Computed values

Sr3CaO4 in Pm-3m was studied in r2SCAN, where its ΔEf equals -3.00 eV atom⁻¹.

Cu2Al2Te3S in C2 was studied in an optimally tuned hybrid (PBE-based), where its optimally tuned short-range exact-exchange fraction equals 32.8 % and its spread of the Wannier function used for tuning equals 3.11 Å².

Ru2CaAs2 in I4/mmm was studied in r2SCAN+rVV10, where its plasma frequency along the a axis equals 3.48 eV, its plasma frequency along the b axis equals 3.48 eV, its ωp,c equals 4.61 eV and its highest Drude plasma frequency along any direction equals 4.61 eV.

Sn2Mg2Ba in P4/nmm was studied in r2SCAN, where its phonon-limited resistivity along the most conductive direction at 300 K equals 37.01 μΩ-cm.

Within HSE06, In7GeIrO8 in F-43m is found to have a calculated lowest direct bandgap of 1.47 eV.

Within r2SCAN+U, Mo2VO6 in Pmn21 is found to have a bulk modulus B of 242 GPa.

Ca2NiAlO5 in Ima2 was studied in r2SCAN, from the optical spectrum, where its plasma frequency ωp of the free electrons equals 1.70 eV.

Within r2SCAN, the (111) face of Bi4CaO9 in P2/c is found to have an ionisation energy of 6.60 eV.

Sr2IrGa in R3m was studied in G0W0@r2SCAN, where its τe at 2 eV (G₀W₀) equals 2.8 fs, its electron IMFP at 2 eV (G0W0) equals 1.1 nm, its electron IMFP at 5 eV (G0W0) equals 0.4 nm, its G0W0 hole lifetime at 2 eV equals 7.5 fs and its hole λ_inel (2 eV, G₀W₀) equals 1.13 nm.

B4 zinc oxide was studied in PBEsol, where its minimum principal strain per unit electric field along the polar axis equals -6.0 pC/N, its maximum thickness-shear electromechanical coupling coefficient k² equals 13.1 %, its highest e31,f of a substrate-clamped film equals 1.30 C/m2 and its maximum energy harvesting figure of merit e31,f²/ε equals 16.2 GPa.

The (0001) face of Ga3Co2 in P-3m1 (spin polarization neglected) was studied in LDA, where its surface formation energy equals 1.74 J/m^2.

CaAs2 in I4122 was studied in r2SCAN, where its bulk modulus B equals 31 GPa.

LaSr2Si4 in Immm was studied in r2SCAN, where its calculated band gap equals 0.00 eV.

Within HSE06, scheelite calcium tungstate is found to have a calculated lowest direct bandgap of 5.66 eV.

The (11-21) surface of Fe3GaGe2 in P6/mmm was studied in r2SCAN, where its work function φ equals 4.45 eV.

Pt4NdSr in F-43m was studied in r2SCAN, where its ⟨ε2^inter⟩ (λ = 800–2500 nm) equals 33.1, its spectrally averaged (700–1350 nm) volume-normalised absorption of a small nanosphere in water equals 4.5 μm² per μm³ and its spectrally averaged (400–700 nm) volume-normalised absorption of a small nanosphere in water equals 15.6 μm² per μm³.

Within r2SCAN, ThRbF5 in P21/c is found to have a density ρ of 6.03 g/cm^3, an energy relative to competing phases of 1 meV per atom and a cohesive energy of 5.66 eV atom⁻¹.

chalcopyrite ZnSnP2 in I-42d was studied in HSE06, where its calculated band gap equals 1.73 eV. In experiments on it, the band gap is 1.66 eV (298 K, direct).

Within r2SCAN, the (011) face of AuTc5Zr6 in Immm is found to have a work function φ of 3.62 eV.

HfSr7N6 in Pbcn was studied in HSE06, where its calculated band gap equals 2.04 eV.

Ga4SnSe7 in Pc was studied in HSE06, where its smallest HSE06 direct gap between the first and second conduction bands near the band edge (up to 5 eV) equals 0.08 eV.

GaScN2 in Pna21 was studied in a photodiode's simulation (drift-diffusion, with HSE06's gap and AMSET on r2SCAN's bands), where its photodiode 3 dB bandwidth equals 3.34 GHz, its efficiency-bandwidth product equals 3.34 GHz, its saturation photocurrent per unit area equals 328.2 A/cm² and its photodiode quantum efficiency (QE) at 248 nm equals 100 %.

Mg3TeO6 (magnesium orthotellurate) in R-3 was studied in a fit to the RPA's screening (on r2SCAN's bands), where its range-separation parameter equals 1.42 Å⁻¹.

The (01-12) face of In2Zn3S6 in R3 was studied in r2SCAN+rVV10, where its surface formation energy equals 0.70 J/m^2.